DFT results

* Al$_2$Se$_2$Te (space group No. 71): DFT-LDA E$_{form}$ -0.58 eV/atom
* Hf$_2$ZrS$_2$Te$_3$Se (space group No. 8): r2SCAN+D3(BJ) E$_{form}$ -1.39 eV/atom
* CsMgCuSe$_2$ (space group No. 67): DFT-LDA (remark: doubtful: it includes the strain energy of another functional's geometry) E$_{form}$ -0.92 eV/atom
* NaPSe$_3$ (space group No. 12): PET-OMat-S (machine-learned potential) E$_{form}$ -0.44 eV/atom